First-principles data

At the r²SCAN level, an O atom (bonded to 1 In and 3 Zn; 1.90 Å from the defect) at interstitial H (charge -1; as a hydroxyl; nearest metals Zn at 2.4 Å, Zn at 2.5 Å, Zn at 2.5 Å, Zn at 2.5 Å and In at 3.1 Å) in amorphous In-Zn oxide (In:Zn = 1:2) (remark: not checked against measurements; a learned potential made the glass; it may ionize in a larger cell; metals trap two of the electrons, and in HSE06 such forms are almost never as stable as charge +1; includes a lasting rearrangement of the glass; without the cell's charged background, about 0.2 eV higher per unit of positive charge; with the core hole its sign may differ) shows an O 1s binding energy shift without final-state effects, relative to the O average in the defect-free film of -0.08 eV and a ΔE_B(O 1s, initial state) with respect to the same site in the defect-free cell of 0.04 eV.

At the PBEsol (partly with r2SCAN force constants) + T-matrix and Boltzmann transport level, V on In's site in zinc-blende InAs in F-43m (neutral, 2 unpaired electrons, 1e20 defects/cm³) (remark: the same calculation in r2SCAN missed its lab check; leaves out scattering by the defect's spin or reorientation; the host's gap nearly or wholly closes in this functional) shows a mean phonon-defect scattering rate at 0.5 THz (force-constant perturbation only) of 0.073 ns⁻¹, a mean phonon-defect scattering rate at 1 THz (force-constant perturbation only) of 2.9 ns⁻¹, a mean phonon-defect scattering rate at 1.5 THz (force-constant perturbation only) of 34 ns⁻¹ and a mean phonon-defect scattering rate at 2 THz (force-constant perturbation only) of 27 ns⁻¹.

At the ωB97M-V//ωB97X-D3(BJ) level, Rh(Me-amd)(CO)2 + NH2 → Rh(CH3NC(CH3)NCH2)(CO)2 + NH3 in the gas phase (Me-amd: N,N'-dimethylacetamidinate) (remark: this method missed its lab check on transition metals' reaction enthalpies) shows a molar reaction enthalpy Δ_rH at T = 298 K of -90.1 kJ/mol, a Δ_rG(100 °C, 1 bar) of -87.2 kJ/mol, a Δ_rG(200 °C, 1 bar) of -86.8 kJ/mol, a Δ_rG(300 °C, 1 bar) of -86.4 kJ/mol and a Δ_rG(400 °C, 1 bar) of -86.1 kJ/mol.

At the r²SCAN level, a vacant indium site next to substitutional zinc on the indium site in cubic indium(III) oxide (In sites: CN = 6 to O, d_avg = 2.18 Å, and CN = 6 to O, d_avg = 2.19 Å, M = 3 μB (q = +1), 2 μB (q = 0)) (remark: the same atoms are lower as another defect; the spin is unsure; such barriers missed their lab check, and real ones can be far lower) shows an E_b (Marcus), electron capture, q = +1 of 0.63 eV.